First-principles data

| compound | space group | system | method | remark | surface formation energy [J m-2] |
|---|---|---|---|---|---|
| hexagonal Laves phase TaV2 (10-10) surface | - | d_slab = 13.1 Å | MACE-MPA-0 (machine-learned potential) | - | 2.5 |
| CuPtSb (0 0 1) surface | Cmce | d_slab = 9.7 Å | HSE06 | doubtful: it includes the strain energy of another functional's geometry | 1.2 |
| SrSn2Te3 (11-20) surface | P-3m1 | d_slab = 11.3 Å | PET-OMat-S (machine-learned potential) | - | 0.4 |
| SrIrNiSb2 (1 0 0) surface | P4/nmm | d_slab = 13.6 Å | r2SCAN | - | 0.8 |
| LaRhNiAl2 (1 0 0) surface | P4/nmm | d_slab = 6.4 Å | MACE-MPA-0 (machine-learned potential) | - | 1.2 |
| ZrTi2Nb2N5 (1 1 0) surface | I4mm | d_slab = 6.5 Å | r2SCAN | - | 1.5 |
| Fr2Tl3I5 (0 1 0) surface | C2/m | d_slab = 10.1 Å | r²SCAN+D3(BJ)-ATM | - | 0.2 |
| Mn2As (1 1 0) surface | F-43m | d_slab = 3.9 Å | PBEsol | doubtful | 1.8 |
| La2PdNiSb2 | P-6m2 | (11-20) surface, 9.0 Å film | HSE06 | doubtful: it includes the strain energy of another functional's geometry | 1.0 |
| Ni2AgAl3 (1 1 0) surface | P4/mmm | d_slab = 4.1 Å | r²SCAN+rVV10 | - | 1.7 |
| Ga2V2O7 | C2/m | (110) surface, 9.7 Å film | r²SCAN+rVV10 | - | 0.9 |
| InAl2N3 | Imm2 | (010) surface, 14.6 Å film | optB86b-vdW | doubtful: it includes the strain energy of another functional's geometry | 2.5 |
| NiCu5 (10-10) surface | P-3m1 | d_slab = 4.3 Å | r²SCAN+rVV10 | doubtful: it includes the strain energy of another functional's geometry | 2.2 |
| La2Pd4P3 (1 0 0) surface | I-4m2 | d_slab = 4.2 Å | MACE-MPA-0 (machine-learned potential) | - | 1.2 |
| Zr2NiP2 (11-20) surface | P63/mmc | d_slab = 3.7 Å | N12 | doubtful: it includes the strain energy of another functional's geometry | 2.0 |
| Al2Te3 (0 1 0) surface | Cc | d_slab = 19.0 Å | HSE06 | - | 0.3 |
| RuRh8 (1 0 0) surface | I4/mmm | d_slab = 16.0 Å | WC | doubtful: it includes the strain energy of another functional's geometry | 3.0 |
| CaZn2GaSi (1 0 0) surface | I-4m2 | d_slab = 6.0 Å | PET-OMat-S (machine-learned potential) | - | 0.7 |
| Ti4CuAl3 (11-20) surface | R3m | d_slab = 7.1 Å | EAM (force field) | - | 1.3 |
| HfZrCN (11-20) surface | P3m1 | d_slab = 4.8 Å | r2SCAN | - | 3.0 |
| PtPd2Ni4 (11-20) surface | R3m | d_slab = 6.6 Å | PBEsol | - | 2.2 |
| CoCu2 (0 0 1) surface | P2/m | d_slab = 18.5 Å | PBEsol | - | 2.2 |
| NiNbGe2 (1 0 0) surface | P4/nmm | d_slab = 11.0 Å | r2SCAN | doubtful | 2.0 |
| YCoRuGe2 (1 0 0) surface | I-4m2 | d_slab = 8.1 Å | PBEsol | - | 2.1 |
| GdCuCd (10-10) surface | P-62m | d_slab = 12.8 Å | HSE03 | doubtful: it includes the strain energy of another functional's geometry | 1.3 |
| Cd4HgS3Te2 | Cm | (010) surface, 6.5 Å film | r2SCAN | - | 0.3 |
| PdPt2Sb2 | R-3m | (10-11) surface, 10.3 Å film | HSE06 | doubtful: it includes the strain energy of another functional's geometry | 1.0 |
| Ni2AgCuIn2 (11-20) surface | P3m1 | d_slab = 8.7 Å | r2SCAN | - | 1.0 |
| K2HgTe2 (0 1 0) surface | C2/m | d_slab = 7.0 Å | r2SCAN | - | 0.1 |
| Hf2CN | P4/nmm | (100) surface, 9.7 Å film | HSE03+SOC | doubtful: it includes the strain energy of another functional's geometry | 3.5 |
| CsZnBr3 | C2/m | (001) surface, 5.8 Å film | GAM | doubtful: it includes the strain energy of another functional's geometry | 0.1 |
| NdRh2Ge2 | I4/mmm | (100) surface, 4.1 Å film | PBEsol | doubtful | 1.6 |